compound & case & functional & remark & result \\
\hline
hydroxylated m-ZrO$_{2}$(-111) slab with 4.5 bridge-bonded OH per nm² of surface & C atom (bonded to 3 H and N; one of 8 alike) of intact adsorbed Hf(NMe2)4, adsorbed at an areal density of 0.75/nm² & PBEsol ΔSCF on r2SCAN+rVV10 geometries & not checked against measurements; a bond of the surface opens & core-level C 1s binding-energy shift relative to C bonded to 3 H and N in gaseous Hf(NMe2)4, a mean over 8 such atoms -1.07 eV \\
a-InGaZnO$_{4}$ with OH coverage of 6.9 nm⁻² & C atom (bonded to 2 H, C and In) of intact adsorbed (3-dimethylaminopropyl)dimethylindium, adsorbed at an areal density of 0.86/nm² & PBEsol ΔSCF on r2SCAN+rVV10 geometries & not checked against measurements; one small patch, and a learned potential made the glass; the surface is metastable, as it has a lower form; partly dissociated, with a bond stretched by over 18%; a bond of the surface opens & core-level C 1s binding-energy shift (relative to C bonded to 2 H, C and In in gaseous InMe2(dmp)) -0.58 eV \\
bare β-Si3N4(0001) & C atom (bonded to 2 H, O and C; C-O 1.45 Å, C-C 1.51 Å; one of 2 alike) of intact adsorbed Si(OEt)4, coverage 0.67 per nm² & HSE06 ΔSCF on r2SCAN+rVV10 geometries & not checked against measurements; the surface is metastable, as it has a lower form; partly dissociated, with a bond stretched by over 18% & C 1s binding energy shift relative to the C bonded to 2 H, O and C in Si(OEt)4 vapor 0.06 eV \\
clean diamond C(100)(2×1), symmetric-dimer reconstruction & C atom (bonded to 3 H and C) of intact adsorbed acetic acid, adsorbed at an areal density of 0.99/nm² & r2SCAN ΔSCF on r2SCAN+rVV10 geometries & not checked against measurements; a lower magnetic state wasn't used; at best metastable, as a reacted form is lower & chemical shift ΔE$_{b}$ of the carbon 1s binding energy relative to carbon bonded to 3 hydrogen atoms and to carbon in AcOH vapour -1.82 eV; initial-state C 1s CLS vs. C with 3 H and one C as nearest neighbors in AcOH vapor -0.17 eV; final-state contribution to the C 1s core-level shift relative to C bonded to 3 H and C in gas-phase AcOH -1.65 eV \\
pristine cobalt (0001) substrate & C atom (in C6H5S; bonded to H and 2 C, and to Co of the surface; C-C 1.43 to 1.44 Å, C-surface Co 2.32 Å; one of 2 alike) of reacted PhSH (split into C6H5S (on Co) and H (on Co)), adsorbed at an areal density of 1.19/nm² & RPBE ΔSCF on r2SCAN+rVV10 geometries & not checked against measurements; other products may be lower & core-level C 1s binding-energy shift (relative to C bonded to H and 2 C in gaseous PhSH, C-C 1.39 to 1.40 Å, after adding the adsorbate-free surface's work function) -0.74 eV \\
α-Al$_{2}$O$_{3}$(0001) after hydroxylation, with 5.1 OH/nm² in terminal and 5.1 OH/nm² in bridging positions & C atom (in C6H8N, which has no bond to the surface; bonded to 2 C and N) of reacted aniline (turned into C6H8N (with H from the slab, with no bond to the surface)), adsorbed at an areal density of 0.73/nm² & PBEsol ΔSCF on r2SCAN+rVV10 geometries & not checked against measurements; other products may be lower & C 1s core-level shift (CLS) referenced to C bonded to N and 2 C atoms in gas-phase PhNH2 0.82 eV \\
fluorinated monoclinic HfO$_{2}$(001) surface with 7.6 bridging F atoms per nm² & C atom (bonded to 4 F) of intact adsorbed CF4, adsorbed at an areal density of 0.95/nm² & PBEsol ΔSCF on r2SCAN+rVV10 geometries & not checked against measurements; one of several forms of this termination; the surface is metastable, as it has a lower form & C 1s binding energy shift relative to C bonded to 4 F in gas-phase CF$_{4}$ -0.41 eV \\
pristine copper (111) substrate & C atom (bonded to 3 H and C; one of 2 alike) of intact adsorbed acetylacetone (enol), adsorbed at an areal density of 1.14/nm² & r2SCAN ΔSCF on r2SCAN+rVV10 geometries & not checked against measurements & core-level C 1s binding-energy shift (relative to C bonded to 3 H and C in gaseous Hacac, a mean over 2 such atoms, after adding the adsorbate-free surface's work function) -1.19 eV; initial-state part of the C 1s shift (relative to C bonded to 3 H and C in gaseous Hacac, a mean over 2 such atoms, after adding the adsorbate-free surface's work function) 0.97 eV; final-state (screening) part of the C 1s shift (relative to C bonded to 3 H and C in gaseous Hacac, a mean over 2 such atoms, after adding the adsorbate-free surface's work function) -2.16 eV \\
silanol-terminated SiO$_{2}$ (α-cristobalite, (101) face) with 4.9 single ≡Si–OH sites per nm² & C atom (in C3H9O3Si; bonded to 3 H and Si; one of 2 alike) of the adsorbed product of the step O-SiMe3* + O3 → O-SiMe2(CH2-OOOH)* (earlier: SiMe3(NMe2) binds at O-H and loses NMe2 as HNMe2), adsorbed at an areal density of 0.61/nm² & HSE06 ΔSCF on r2SCAN+rVV10 geometries & not checked against measurements; the product may have lower forms & ΔBE(C 1s) vs. C bonded to 3 H and 1 Si in Me3SiNMe2(g) 0.03 eV \\
hydroxylated wurtzite ZnO(10-10), with 3.0 terminal OH, 3.0 bridging OH and 3.0 H$_{2}$O per nm² of surface & C atom (in C2H3O2; bonded to 2 O and C) of reacted acetic acid (split into C2H3O2 (on Zn) and H (on O)), adsorbed at an areal density of 0.75/nm² & r2SCAN ΔSCF on r2SCAN+rVV10 geometries & not checked against measurements; other products may be lower; less sure, as electrons probably drifted into a level that the hole pulls down & chemical shift ΔE$_{b}$ of the carbon 1s binding energy relative to carbon bonded to 2 oxygen atoms and to carbon in AcOH vapour -2.04 eV; final-state contribution to the C 1s core-level shift relative to C bonded to 2 O and C in gas-phase AcOH -1.89 eV \\
TiN(100) (clean surface) & C atom (in C4H10O3P; bonded to 3 H and C) of reacted BuPO3H2 (split into C4H10O3P (on Ti) and H (on Ti)), adsorbed at an areal density of 0.56/nm² & r2SCAN ΔSCF on r2SCAN+rVV10 geometries & not checked against measurements; other products may be lower; the hole is probably overscreened in this small cell; a charge-transfer final state, so the main line may lie higher & core-level C 1s binding-energy shift (relative to C bonded to 3 H and C in gaseous BuPO3H2, after adding the adsorbate-free surface's work function) -1.55 eV; final-state (screening) part of the C 1s shift (relative to C bonded to 3 H and C in gaseous BuPO3H2, after adding the adsorbate-free surface's work function) -0.87 eV \\
amorphous Ta2O5 with 4.7 OH per nm² & C atom (in C4H10Al; bonded to 2 H, C and Al; one of 2 alike) of the adsorbed product of the step O-H* + AlEt3 → O-AlEt2* + C2H6, coverage 0.79 per nm² & HSE06 ΔSCF on r2SCAN+rVV10 geometries & not checked against measurements; one small patch, and a learned potential made the glass; the surface is metastable, as it has a lower form; the product may have lower forms & C 1s binding energy minus that of C with bonds to 2 H, C and Al in triethylaluminium vapour -1.87 eV \\